Calculated properties

| Crystal | Space group | Case | experiment | Theory | Remark | Result |
|---|---|---|---|---|---|---|
| YCu4Ga8 | C2/m | - | - | hybrid DFT (HSE06) | - | density of electronic states g(E) within roughly 0.4 eV on either side of the Fermi level 0.233 states/eV per atom |
| Hf3PtS8 | - | sheet | - | DFT (PBEsol) | - | IP 6.10 eV |
| Fe9PtPd2 | P-3m1, trigonal | - | - | DFT (PBEsol) | - | E_f 0.06 eV/atom |
| Mg2OS | Pmmn, orthorhombic | phosphorus substitutional on sulfur (P_S), 1 in every 8 substituted | - | DFT (PBEsol) | - | substitution energy E_sub 3.16 eV |
| HfZrCr4 | F-43m, cubic | titanium substitutional on hafnium (Ti_Hf), 1 in every 4 substituted | - | rMS-RPBEl | - | substitution energy E_sub 0.02 eV |
| Ti4InSbN2 | P-6m2, hexagonal | neutral antisite indium on the antimony sublattice (In_Sb), 32-atom simulation cell | - | hybrid DFT (HSE06) | - | density of electronic states g(E) within roughly 0.4 eV on either side of the Fermi level 0.458 states/eV per atom |
| VPd2Cu | P4/mmm, tetragonal | - | - | SevenNet-0 (machine-learned potential) | - | arithmetic mean of the Voigt and Reuss shear moduli 41.09 GPa; Young's modulus (Voigt–Reuss–Hill average) 112.3 GPa; elastic stiffness c11 228.5 GPa; elastic stiffness c12 96.20 GPa; elastic stiffness c13 115.5 GPa; elastic stiffness c33 165.9 GPa |
| TaV3Ga2C2 | P3m1 | - | - | DFT (r2SCAN) | - | density of electronic states g(E) within roughly 0.4 eV on either side of the Fermi level 0.528 states/eV per atom |
| Ru2Cl5I | Amm2, orthorhombic | - | - | HISS | doubtful: the result may owe much to the strain of another method's geometry | density of electronic states g(E) within roughly 0.4 eV on either side of the Fermi level 0.246 states/eV per atom |
| Mg2IrZn2 (001) | C2/c, monoclinic | 9.9-Å-thick slab | - | DFT (r2SCAN) | - | mean NN distance 2.595 Å; extent of the slab's atomic coordinates along the surface normal 8.696 Å; minimum interatomic distance 2.462 Å |
| Cd4HgSSe4 (100) | Imm2, orthorhombic | 6.4-Å-thick slab | - | BLYP | - | electron affinity 3.94 eV |
| Ga-III | I4/mmm | (110) surface, 18.0 Å film | - | DFT (PBEsol) | - | density of electronic states g(E) within roughly 0.2 eV on either side of the Fermi level 0.398 states/eV per atom |
| Ba3Ti3PO8 | Cm, monoclinic | near configuration | - | CHGNet 0.3.0 (machine-learned potential) | - | pair interaction energy E_int (negative values indicate attraction) -3.338 eV |
| orthorhombic zinc tin nitride (100) | Pna21, orthorhombic | 8.8-Å-thick slab | - | HSE12s | - | electron affinity 4.71 eV |
| Hg2SnSiAs4 | I-4, tetragonal | - | - | DFT (r2SCAN) | - | calculated bandgap 0.00 eV |
| Ga4SnSb2Se | I-42m, tetragonal | arsenic substitutional on antimony (As_Sb), 1 in every 10 substituted | - | DFT (PBEsol) | - | substitution energy E_sub -0.34 eV |
| BaCaZn2Ga2 | P-3m1, trigonal | aluminum substitutional on gallium (Al_Ga), 1 in every 8 substituted | - | r²SCAN+rVV10+SOC | - | density of electronic states g(E) within roughly 0.4 eV on either side of the Fermi level 0.448 states/eV per atom |
| Rh8Cu (110) | I4/mmm, tetragonal | 5.6-Å-thick slab | - | BEEF-vdW | - | work function Φ 5.19 eV |
| LaPd2Sn2 | C2/m, monoclinic | - | - | hybrid DFT (HSE06) | - | calculated bandgap 0.00 eV |
| IrSF | - | Pb substituting for Ir in a sheet, 1 in 12 | - | hybrid DFT (HSE06) | doubtful: differences from other cells or methods may come from unequal k-meshes, smearings or other settings | calculated electronic gap between occupied and empty levels 0.306 eV |
| Sc2Se3 | P21/m | (010) surface, 7.6 Å film | bulk Sc2Se3 (Fddd): band gap = 2.13 eV | HSE03 | - | calculated minimum direct energy gap 2.228 eV |
| AgSeO3 | P-1 | sheet, 1 layer | - | vdW-DF3-opt2 | - | IP 6.80 eV |
| AlIn3Ga6P10 | P1, triclinic | - | - | r²SCAN+D3(BJ) | doubtful | conduction-band effective mass 0.35 m₀ |
| Cu4MnTe2Se2 | C2, monoclinic | - | - | hybrid DFT (HSE06) | - | net magnetization 0.36 μB per atom |
| Ta4W3 | R-3m, rhombohedral | - | - | r²SCAN+SOC | - | density of electronic states g(E) within roughly 0.4 eV on either side of the Fermi level 0.814 states/eV per atom |
| BaCaZn (010) | C2/m, monoclinic | 4.4-Å-thick slab | - | HSEsol | - | work function Φ 2.49 eV |
| VMo4Ge3 | C2/c, monoclinic | neutral molybdenum vacancy defect (Va_Mo), 32-atom simulation cell | - | BEEF-vdW | - | density of electronic states g(E) within roughly 0.4 eV on either side of the Fermi level 0.672 states/eV per atom |
| Na2ScAgCl6 | R3, rhombohedral | neutral chlorine self-interstitial (Cl_i), 30-atom simulation cell | - | DFT (r2SCAN) | - | calculated widest band gap in the vicinity of the Fermi level 2.877 eV; calculated electronic gap between occupied and empty levels 0.195 eV |
| FeCo4Ni7 (001) | P-1, triclinic | 18.0-Å-thick slab | - | DFT (r2SCAN) | - | surface energy σ 2.27 J m⁻² |
| NbCl2I2 | Immm, orthorhombic | neutral iodine vacancy defect (Vac_I) (site 2 of 2), 40-atom simulation cell | - | r²SCAN+D3(BJ) | - | cell spin magnetic moment 1 μ_B; highest spin magnetic moment among all atomic sites 0.162 μ_B |
| Mn3Fe5 | Pmm2, orthorhombic | - | - | PBEsol+SOC | - | net magnetization 0.00 μB per atom |
| LaCu3Ge2 (10-10) | P63/mmc, hexagonal | 10.6-Å-thick slab | - | DFT (r2SCAN) | - | work function Φ 4.31 eV |